Relaxed structures from a DFT study of these cases:
- bis(ethylcyclopentadienyl)ruthenium adsorbed on a full inhibitor layer of octylphosphonic acid (bound by OctPO3H2 → PC8H18O3* + ½ H2; 5.7 per nm²) on bare Ru(0001)
- the reaction [C8H18O3P]H* + Ru(EtCp)2 → [C8H18O3P]Ru(EtCp)* + EtCpH (Ru(EtCp)2 = bis(ethylcyclopentadienyl)ruthenium) at a full inhibitor layer of octylphosphonic acid (bound by OctPO3H2 → PC8H18O3* + ½ H2; 5.7 per nm²) on bare Ru(0001)
- the reaction Ru(EtCp)2 → C14H17Ru* + H* (by C-H scission; Ru(EtCp)2 = bis(ethylcyclopentadienyl)ruthenium) at a full inhibitor layer of octylphosphonic acid (bound by OctPO3H2 → PC8H18O3* + ½ H2; 5.7 per nm²) on bare Ru(0001)
- bis(ethylcyclopentadienyl)ruthenium adsorbed on a full inhibitor layer of octylphosphonic acid (bound by OctPO3H2 → PC8H18O3* + ½ H2; 5.7 per nm²), less one molecule per cell, on bare Ru(0001)
- the reaction Ru(EtCp)2 → C14H17Ru* + H* (by C-H scission; Ru(EtCp)2 = bis(ethylcyclopentadienyl)ruthenium) at a full inhibitor layer of octylphosphonic acid (bound by OctPO3H2 → PC8H18O3* + ½ H2; 5.7 per nm²), less one molecule per cell, on bare Ru(0001)
- the reaction [C8H18O3P]H* + Ru(EtCp)2 → [C8H18O3P]Ru(EtCp)* + EtCpH (Ru(EtCp)2 = bis(ethylcyclopentadienyl)ruthenium) at a full inhibitor layer of octylphosphonic acid (bound by OctPO3H2 → PC8H18O3* + ½ H2; 5.7 per nm²), less one molecule per cell, on bare Ru(0001)

They can include metastable forms and reference structures, such as a clean host or a free molecule. Learned potentials proposed many of the starting structures, and made any amorphous part.

A slab (C78H162O24P8Ru101), relaxed in r2SCAN+rVV10 with the first 50 atoms held:
373
Lattice="13.485 0 0 -6.7425 11.6784 0 0 0 37.5" pbc="T T F"
Ru 0 1.557 6
Ru 2.697 1.557 6
Ru 5.394 1.557 6
Ru 8.091 1.557 6
Ru 10.788 1.557 6
Ru -1.349 3.893 6
Ru 1.348 3.893 6
Ru 4.045 3.893 6
Ru 6.742 3.893 6
Ru 9.439 3.893 6
Ru -2.697 6.229 6
Ru 0 6.229 6
Ru 2.697 6.229 6
Ru 5.394 6.229 6
Ru 8.091 6.229 6
Ru -4.046 8.564 6
Ru -1.349 8.564 6
Ru 1.348 8.564 6
Ru 4.045 8.564 6
Ru 6.742 8.564 6
Ru -5.394 10.9 6
Ru -2.697 10.9 6
Ru 0 10.9 6
Ru 2.697 10.9 6
Ru 5.394 10.9 6
Ru 1.348 0.779 8.126
Ru 4.045 0.779 8.126
Ru 6.742 0.779 8.126
Ru 9.439 0.779 8.126
Ru 12.136 0.779 8.126
Ru 0 3.114 8.126
Ru 2.697 3.114 8.126
Ru 5.394 3.114 8.126
Ru 8.091 3.114 8.126
Ru 10.788 3.114 8.126
Ru -1.349 5.45 8.126
Ru 1.348 5.45 8.126
Ru 4.045 5.45 8.126
Ru 6.742 5.45 8.126
Ru 9.439 5.45 8.126
Ru -2.697 7.786 8.126
Ru 0 7.786 8.126
Ru 2.697 7.786 8.126
Ru 5.394 7.786 8.126
Ru 8.091 7.786 8.126
Ru -4.046 10.121 8.126
Ru -1.349 10.121 8.126
Ru 1.348 10.121 8.126
Ru 4.045 10.121 8.126
Ru 6.742 10.121 8.126
Ru -1.357 3.897 10.25
Ru 1.354 3.895 10.243
Ru -4.044 8.559 10.245
Ru -1.356 8.565 10.246
Ru 6.741 8.559 10.248
Ru 0.001 1.549 10.252
Ru 2.701 1.553 10.255
Ru 5.391 1.561 10.27
Ru 8.1 1.559 10.255
Ru 10.786 1.561 10.263
Ru 4.051 3.896 10.258
Ru 6.744 3.892 10.265
Ru 9.439 3.897 10.268
Ru -2.696 6.233 10.254
Ru -0.003 6.233 10.255
Ru 2.693 6.228 10.265
Ru 5.394 6.235 10.255
Ru 8.098 6.233 10.264
Ru 1.346 8.569 10.263
Ru 4.047 8.554 10.254
Ru -5.397 10.891 10.257
Ru -2.698 10.905 10.267
Ru 0.005 10.89 10.259
Ru 2.696 10.9 10.262
Ru 5.398 10.892 10.261
Ru 1.358 0.77 12.28
Ru 4.049 0.792 12.321
Ru 6.76 0.781 12.274
Ru 9.448 0.783 12.3
Ru 12.138 0.775 12.283
Ru 0.008 3.12 12.266
Ru 2.692 3.113 12.276
Ru 5.39 3.128 12.311
Ru 8.097 3.102 12.299
Ru 10.808 3.138 12.314
Ru 1.309 5.442 12.275
Ru -1.361 5.475 12.267
Ru 4.046 5.478 12.298
Ru 6.746 5.488 12.296
Ru 9.454 5.479 12.325
Ru -2.709 7.77 12.27
Ru -0.034 7.792 12.307
Ru 2.702 7.772 12.31
Ru 5.414 7.779 12.27
Ru 8.092 7.782 12.277
Ru -4.037 10.093 12.301
Ru -1.351 10.117 12.285
Ru 1.365 10.111 12.313
Ru 4.063 10.085 12.285
Ru 6.738 10.085 12.315
O -1.266 10.263 14.343
O 1.373 0.691 14.401
O 9.477 0.693 14.408
O 12.131 0.841 14.404
O 2.705 3.158 14.364
O 1.047 5.435 14.362
O 1.553 10.09 14.446
O 4.18 0.788 14.507
O 6.724 0.762 14.502
O 0.022 2.976 14.5
O 8.058 3.106 14.453
O 11.038 3.195 14.468
O 5.261 3.363 14.532
O 6.818 5.301 14.547
O 3.944 5.433 14.475
O 9.329 5.361 14.497
O 0.016 7.769 14.489
O 4.037 10.145 14.531
O 6.766 10.15 14.486
O -4.185 10.174 14.498
H 6.08 4.553 14.584
H 6.831 1.716 14.729
H 0.828 2.426 14.659
H 3.194 6.675 14.689
O 2.528 7.464 14.661
H 4.899 10.594 14.705
P 12.124 2.261 14.931
P 3.871 3.95 14.913
P -5.506 10.956 14.927
P 2.682 10.958 14.936
P -1.373 11.649 14.934
P 8.153 4.528 14.97
P 1.094 6.814 14.976
H -4.081 9.224 14.964
H -3.108 5.715 15.519
H -0.998 8.266 15.516
O -4.013 8.048 15.658
O -2.546 6.089 16.292
O -1.544 8.394 16.37
P -2.869 7.605 16.517
C 12.201 2.126 16.721
C 3.725 3.892 16.706
H -0.515 10.488 16.697
C -5.454 11.003 16.723
C 2.686 11.053 16.746
C -1.197 11.342 16.7
H 2.983 0.677 16.772
H 9.055 2.593 16.848
C 8.094 4.483 16.766
C 1.001 6.557 16.757
H -0.685 1.232 16.913
H 1.618 5.67 16.929
H 4.842 11.108 16.895
H 9.17 0.413 16.975
H 4.113 2.909 16.988
H 2.659 3.869 16.951
H 7.093 4.116 17.02
H 5.407 5.231 17.009
H -0.031 6.258 16.968
H -5.009 10.05 17.032
H -2.155 10.932 17.036
H 11.186 1.892 17.056
H 0.301 3.519 17.144
H 10.136 3.935 17.149
H 8.168 5.512 17.135
H 1.868 10.43 17.116
H 7.001 10.976 17.091
H 1.474 1.427 17.196
C 2.055 0.508 17.324
H 2.425 8.065 17.325
H 7.041 1.075 17.365
C 9.138 3.554 17.369
H -1.293 4.201 17.359
H 3.871 5.928 17.421
H 4.134 9.595 17.396
C 3.996 10.679 17.441
C -0.705 3.292 17.515
C 4.447 4.998 17.477
H 0.75 8.518 17.609
C 6.068 0.69 17.694
C 1.458 7.684 17.673
H 5.402 1.554 17.771
C -3.269 7.88 18.244
H -3.681 8.895 18.278
H -4.092 7.211 18.514
H 5.903 9.051 18.709
C 2.306 0.241 18.8
H 10.603 0.588 18.865
C 8.972 3.343 18.869
H 5.209 3.639 18.946
C 4.654 4.587 18.928
H -1.267 8.359 18.852
H 0.06 10.776 18.933
H -3.786 11.038 18.893
C 4.027 11.183 18.881
C -0.644 2.926 18.993
C 6.203 0.01 19.058
H -0.073 1.995 19.103
H 9.501 2.424 19.148
H 7.916 3.157 19.093
C 1.593 7.225 19.123
H 6.129 11.491 19.145
H 2.28 6.368 19.164
C -2.112 7.774 19.228
H 3.886 1.638 19.304
H -1.769 6.735 19.289
H -5.384 11.622 19.259
H 11.829 2.695 19.353
H 3.679 4.361 19.382
H 6.387 5.782 19.39
H 3.18 10.765 19.435
H -1.533 11.345 19.376
H 0.978 4.238 19.515
H 10.501 4.737 19.47
H 0.63 6.859 19.493
H 2.267 2.26 19.565
H 3.025 8.733 19.568
C 5.332 10.919 19.63
C 2.886 1.358 19.652
H 8.87 5.357 19.679
C 5.761 9.455 19.718
C 9.487 4.455 19.779
H -0.607 4.911 19.83
C 5.388 5.591 19.803
H 4.862 6.554 19.79
H 7.866 1.069 19.903
C -0.023 3.983 19.888
C 2.118 8.328 20.025
H 1.398 9.158 20.042
H -5.601 9.724 20.04
C 6.821 0.861 20.153
H 6.316 1.836 20.195
H 4.957 8.865 20.17
H 7.277 8.152 20.499
C 7.039 9.223 20.524
H -2.843 9.317 20.524
C -2.501 8.277 20.609
H 5.237 11.339 20.638
H -3.361 7.708 20.98
C 2.947 0.903 21.104
C 9.502 3.998 21.234
H 5.991 4.097 21.223
C 5.502 5.081 21.234
H -0.507 8.777 21.227
H -3.225 11.642 21.15
H 10.049 3.046 21.29
C 0.074 3.531 21.338
H 1.933 0.642 21.437
H 0.625 2.582 21.383
H 3.207 7.122 21.437
C 6.759 0.21 21.527
C 2.437 7.906 21.454
H 0.492 10.901 21.481
H 8.477 3.767 21.553
H 4.492 4.902 21.628
C -1.359 8.201 21.609
H -0.932 3.31 21.719
H -1.012 7.162 21.677
H 5.712 0.025 21.796
H 4.58 2.129 21.79
H 1.746 4.785 21.847
H 7.28 6.135 21.834
H 3.75 9.58 21.807
H -2.353 5.254 21.869
H 1.555 7.451 21.919
C 6.967 9.668 21.982
H 6.788 10.747 22.042
C 3.554 1.886 22.09
H 3.001 2.832 22.065
C 0.752 4.543 22.248
C 10.131 4.971 22.221
H 0.191 5.487 22.23
C 6.25 5.997 22.188
H 5.789 6.993 22.175
H 9.549 5.901 22.258
C 2.921 9.07 22.313
H -4.388 9.849 22.3
H 8.489 1.169 22.382
H 2.122 9.819 22.392
H 6.105 9.19 22.464
C 7.423 1.043 22.614
H 6.993 2.055 22.607
H 8.45 8.258 22.688
C -5.243 9.33 22.737
H -2.03 9.749 22.947
C -1.72 8.697 23.001
H -2.591 8.145 23.373
H 4.085 0.361 23.494
C 3.556 1.323 23.506
H 10.815 3.454 23.576
C 10.239 4.387 23.626
H 6.726 4.467 23.616
C 6.267 5.464 23.615
H 4.178 7.929 23.63
H 0.294 9.119 23.613
H 1.402 3.097 23.701
C 0.884 4.062 23.685
C 3.371 8.668 23.712
H 2.526 1.089 23.805
H -5.294 9.611 23.791
C 7.268 0.445 24.004
H 9.239 4.105 23.977
H 5.234 5.318 23.952
H -0.254 7.511 24.024
C -0.572 8.56 23.988
H 4.621 10.415 23.986
H 0.962 11.12 24.013
H -0.113 3.86 24.089
H 6.203 0.31 24.217
H 5.207 2.524 24.229
H 2.599 5.301 24.163
H 2.55 8.161 24.231
H -1.601 5.635 24.286
H 8.048 6.496 24.292
C 4.194 2.248 24.53
C 3.847 9.864 24.527
H 3.619 3.17 24.637
C 1.615 5.055 24.576
C -2.596 5.334 24.625
C 7.004 6.37 24.59
H 6.552 7.366 24.622
H 1.06 5.993 24.661
H -3.187 6.245 24.75
H 3.028 10.563 24.717
H 8.984 1.382 24.952
H 6.654 10.761 24.96
C 7.904 1.286 25.099
H 11.968 1.364 25.098
H 7.486 2.297 25.113
H -1.27 10.066 25.349
C -0.911 9.032 25.394
H -3.571 10.912 25.431
H 4.253 1.778 25.514
H 4.264 9.571 25.493
C -6.541 11.658 25.486
C -0.558 1.186 25.562
H 1.764 4.663 25.584
H -2.489 4.871 25.608
H 6.994 5.965 25.604
H -1.749 8.437 25.779
H 1.102 9.562 26
H 7.739 0.846 26.085
C 1.425 0.158 26.208
C 0.19 2.121 26.339
C 0.271 8.943 26.35
H -4.654 9.828 26.278
C -4.215 10.83 26.317
H 0.639 7.916 26.426
H -0.104 3.133 26.573
C 1.412 1.492 26.73
H 10.637 2.394 27.055
H 9.69 0.094 27.34
H 2.193 1.951 27.316
H 0.007 9.277 27.355
H 3.892 0.256 27.6
Ru 13.214 0.387 27.57
H 8.94 2.471 27.558
H -2.605 10.191 27.618
C -3.366 10.971 27.574
C 9.942 2.17 27.867
H 4.656 9.786 27.914
C 9.988 0.686 28.21
C 5.139 10.585 28.455
H -3.989 10.902 28.467
C 11.331 0.212 28.667
H 10.222 2.784 28.724
H 9.252 0.472 28.995
H 7.055 9.65 29.142
C 6.408 10.512 29.105
C 12.275 0.941 29.459
C 13.394 0.095 29.726
H 12.16 1.956 29.805
H 0.773 0.359 30.314

A slab (C64H144O24P8Ru100), relaxed in r2SCAN+rVV10 with the first 50 atoms held:
340
Lattice="13.485 0 0 -6.7425 11.6784 0 0 0 35" pbc="T T F"
Ru 0 1.557 6
Ru 2.697 1.557 6
Ru 5.394 1.557 6
Ru 8.091 1.557 6
Ru 10.788 1.557 6
Ru -1.349 3.893 6
Ru 1.348 3.893 6
Ru 4.045 3.893 6
Ru 6.742 3.893 6
Ru 9.439 3.893 6
Ru -2.697 6.229 6
Ru 0 6.229 6
Ru 2.697 6.229 6
Ru 5.394 6.229 6
Ru 8.091 6.229 6
Ru -4.046 8.564 6
Ru -1.349 8.564 6
Ru 1.348 8.564 6
Ru 4.045 8.564 6
Ru 6.742 8.564 6
Ru -5.394 10.9 6
Ru -2.697 10.9 6
Ru 0 10.9 6
Ru 2.697 10.9 6
Ru 5.394 10.9 6
Ru 1.348 0.779 8.126
Ru 4.045 0.779 8.126
Ru 6.742 0.779 8.126
Ru 9.439 0.779 8.126
Ru 12.136 0.779 8.126
Ru 0 3.114 8.126
Ru 2.697 3.114 8.126
Ru 5.394 3.114 8.126
Ru 8.091 3.114 8.126
Ru 10.788 3.114 8.126
Ru -1.349 5.45 8.126
Ru 1.348 5.45 8.126
Ru 4.045 5.45 8.126
Ru 6.742 5.45 8.126
Ru 9.439 5.45 8.126
Ru -2.697 7.786 8.126
Ru 0 7.786 8.126
Ru 2.697 7.786 8.126
Ru 5.394 7.786 8.126
Ru 8.091 7.786 8.126
Ru -4.046 10.121 8.126
Ru -1.349 10.121 8.126
Ru 1.348 10.121 8.126
Ru 4.045 10.121 8.126
Ru 6.742 10.121 8.126
Ru -1.357 3.897 10.25
Ru 1.354 3.894 10.243
Ru -4.045 8.559 10.246
Ru -1.357 8.565 10.246
Ru 6.741 8.559 10.248
Ru 0.001 1.549 10.253
Ru 2.701 1.553 10.255
Ru 5.391 1.561 10.27
Ru 8.1 1.559 10.255
Ru 10.786 1.561 10.263
Ru 4.051 3.896 10.258
Ru 6.744 3.892 10.265
Ru 9.439 3.897 10.268
Ru -2.697 6.233 10.254
Ru -0.004 6.233 10.255
Ru 2.693 6.229 10.265
Ru 5.394 6.235 10.255
Ru 8.098 6.233 10.264
Ru 1.346 8.569 10.263
Ru 4.047 8.554 10.253
Ru -5.397 10.892 10.258
Ru -2.699 10.905 10.267
Ru 0.005 10.89 10.259
Ru 2.696 10.9 10.262
Ru 5.399 10.892 10.261
Ru 1.358 0.771 12.281
Ru 4.049 0.792 12.322
Ru 6.76 0.781 12.274
Ru 9.448 0.783 12.3
Ru 12.138 0.776 12.285
Ru 0.008 3.121 12.266
Ru 2.692 3.113 12.277
Ru 5.39 3.128 12.311
Ru 8.097 3.101 12.298
Ru 10.808 3.138 12.315
Ru 1.309 5.442 12.274
Ru -1.361 5.475 12.267
Ru 4.046 5.478 12.297
Ru 6.746 5.488 12.295
Ru 9.454 5.479 12.325
Ru -2.709 7.771 12.27
Ru -0.035 7.792 12.306
Ru 2.701 7.773 12.309
Ru 5.414 7.779 12.27
Ru 8.092 7.782 12.277
Ru -4.038 10.094 12.302
Ru -1.351 10.116 12.286
Ru 1.365 10.111 12.313
Ru 4.063 10.085 12.284
Ru 6.738 10.086 12.316
O -1.267 10.262 14.343
O 1.374 0.696 14.401
O 9.479 0.689 14.409
O 12.132 0.845 14.405
O 8.056 3.103 14.45
O 2.704 3.159 14.367
O 1.046 5.436 14.36
O 1.555 10.087 14.443
O 4.182 0.788 14.509
O 6.725 0.759 14.504
O 0.021 2.981 14.5
O 11.039 3.198 14.469
O 5.26 3.364 14.532
O 6.816 5.299 14.544
O 3.943 5.435 14.474
O 9.328 5.357 14.496
O 0.014 7.77 14.487
O 4.04 10.14 14.527
O -4.186 10.179 14.5
O 6.766 10.155 14.491
H 6.078 4.549 14.581
H 6.836 1.713 14.731
H 0.83 2.434 14.661
H 3.192 6.677 14.689
O 2.526 7.465 14.661
H 4.905 10.582 14.706
P 12.124 2.264 14.934
P 3.87 3.953 14.913
P -5.506 10.963 14.93
P 2.685 10.953 14.935
P -1.372 11.647 14.936
P 8.151 4.525 14.968
P 1.091 6.815 14.974
H -4.084 9.226 14.961
H -3.113 5.712 15.523
H -1.005 8.265 15.516
O -4.015 8.044 15.642
O -2.558 6.087 16.299
O -1.55 8.391 16.369
P -2.878 7.605 16.512
C 12.203 2.128 16.724
C 3.73 3.898 16.708
H -0.519 10.48 16.698
C -5.452 11.014 16.727
C 2.69 11.039 16.744
C -1.197 11.337 16.702
H 2.988 0.686 16.774
H 9.042 2.581 16.848
C 8.09 4.477 16.762
C 0.996 6.555 16.754
H -0.679 1.235 16.912
H 1.615 5.668 16.924
H 4.846 11.106 16.891
H 9.171 0.398 16.979
H 4.122 2.917 16.991
H 2.664 3.873 16.957
H 7.089 4.11 17.017
H 5.407 5.245 16.996
H -0.035 6.254 16.963
H -5.011 10.061 17.038
H -2.156 10.93 17.037
H 11.19 1.887 17.058
H 10.131 3.919 17.131
H 8.167 5.504 17.134
H 1.874 10.412 17.112
H 7.004 10.991 17.095
H 1.482 1.437 17.203
H 0.298 3.525 17.158
C 2.062 0.517 17.329
H 2.419 8.059 17.333
H 7.046 1.064 17.367
C 9.133 3.545 17.361
H -1.299 4.199 17.378
H 3.872 5.936 17.421
H 4.148 9.585 17.385
C 4.003 10.668 17.435
C -0.707 3.291 17.527
C 4.452 5.008 17.473
H 0.744 8.513 17.614
C 6.073 0.68 17.697
C 1.451 7.678 17.675
H 5.41 1.548 17.777
C -3.289 7.895 18.234
H -3.694 8.913 18.257
H -4.118 7.234 18.504
H 5.973 9.077 18.702
C 2.318 0.249 18.805
H -1.286 8.363 18.845
H 10.578 0.565 18.868
C 8.978 3.349 18.863
H 5.232 3.652 18.935
C 4.675 4.599 18.922
H 0.059 10.762 18.936
H -3.778 11.042 18.893
C 4.028 11.164 18.877
C -0.646 2.91 19.002
C 6.211 0.001 19.062
H -0.067 1.983 19.101
H 7.923 3.165 19.097
C 1.58 7.206 19.122
H 6.125 11.514 19.136
H 9.51 2.434 19.15
H 2.248 6.335 19.155
C -2.138 7.792 19.226
H 3.901 1.647 19.294
H -1.805 6.751 19.306
H -5.372 11.633 19.267
H 11.828 2.665 19.355
H 3.705 4.372 19.386
H 10.511 4.749 19.434
H 6.407 5.804 19.363
H 3.193 10.723 19.432
H -1.525 11.347 19.391
H 0.609 6.856 19.489
H 2.285 2.262 19.582
H 0.964 4.226 19.558
H 8.881 5.374 19.644
H 3.05 8.671 19.595
C 5.339 10.925 19.622
C 2.908 1.362 19.655
C 5.798 9.47 19.71
C 9.498 4.473 19.753
C 5.415 5.604 19.789
H 4.883 6.564 19.788
H 7.887 1.065 19.866
C -0.039 3.958 19.918
H -0.628 4.883 19.871
C 2.128 8.286 20.04
C 6.85 0.855 20.144
H 4.994 8.861 20.136
H 1.431 9.135 20.063
H -5.578 9.773 20.092
H 6.344 1.829 20.192
H 7.313 8.191 20.531
C 7.057 9.257 20.55
H -2.861 9.362 20.497
C -2.523 8.321 20.598
H 5.236 11.343 20.629
H -3.385 7.764 20.982
C 2.995 0.902 21.106
H -3.172 11.645 21.143
C 9.52 4.039 21.215
H 6.056 4.113 21.195
C 5.551 5.089 21.216
H -0.528 8.83 21.2
H 10.062 3.085 21.282
H 0.623 2.543 21.392
C 0.049 3.478 21.361
H 3.152 7.008 21.434
C 6.831 0.216 21.525
H 1.987 0.634 21.452
H 8.497 3.819 21.544
C 2.42 7.828 21.463
H 0.571 10.91 21.476
H 4.548 4.891 21.618
C -1.377 8.257 21.593
H -0.957 3.223 21.72
H -1.028 7.219 21.67
H 5.794 0.028 21.831
H 4.628 2.143 21.762
H -2.324 5.294 21.816
H 7.318 6.161 21.819
H 1.677 4.767 21.917
H 1.514 7.406 21.913
H 3.827 9.409 21.881
C 6.926 9.701 22.003
C 3.609 1.893 22.08
H 3.048 2.836 22.057
H 6.714 10.775 22.052
C 10.161 5.024 22.181
C 6.289 6.01 22.171
H 9.587 5.959 22.204
H 5.816 7.001 22.162
H 8.577 1.218 22.282
C 0.687 4.487 22.302
H 0.101 5.415 22.301
C 2.953 8.944 22.354
H 2.202 9.741 22.428
H -4.451 9.948 22.423
H 6.06 9.202 22.453
C 7.529 1.071 22.575
H 7.077 2.073 22.582
H 8.417 8.338 22.782
C -5.311 9.403 22.817
H -2.051 9.816 22.915
C -1.735 8.767 22.98
H -2.603 8.215 23.359
H 4.185 0.396 23.508
C 3.642 1.349 23.504
H 10.839 3.525 23.556
H 6.781 4.481 23.595
C 10.273 4.464 23.593
C 6.309 5.472 23.596
H 0.27 9.224 23.597
H 1.398 3.045 23.723
C 0.828 3.98 23.731
H 4.071 7.668 23.671
H 2.62 1.106 23.819
C 3.33 8.473 23.753
H 5.276 5.309 23.927
H -5.432 9.681 23.867
C 7.476 0.49 23.98
H 9.274 4.196 23.955
H -0.245 7.602 23.992
C -0.585 8.645 23.965
H 1.184 11.17 23.97
H -0.162 3.727 24.126
H 5.307 2.543 24.205
H -1.556 5.715 24.217
H 2.451 8.024 24.23
H 4.777 10.033 24.192
H 6.431 0.345 24.274
H 2.489 5.274 24.253
H 8.072 6.521 24.292
C 4.28 2.309 24.496
H 3.731 3.252 24.537
C 1.508 4.99 24.645
C -2.548 5.423 24.57
C 7.027 6.384 24.578
H 6.564 7.374 24.604
C 3.879 9.589 24.632
H 9.237 1.499 24.74
H 0.918 5.906 24.725
H -3.135 6.338 24.685
H 3.147 10.391 24.755
C 8.187 1.359 25.007
H 7.728 2.35 25.065
H -1.304 10.125 25.345
C -0.936 9.093 25.376
H 4.306 1.893 25.505
H -2.433 4.977 25.56
H 7.01 5.979 25.592
H 4.14 9.225 25.628
H 1.649 4.596 25.654
H -1.767 8.485 25.748
H 8.151 0.917 26.005
H 1.073 9.627 25.995
C 0.245 8.997 26.331
H 0.618 7.97 26.389
H -0.023 9.309 27.342
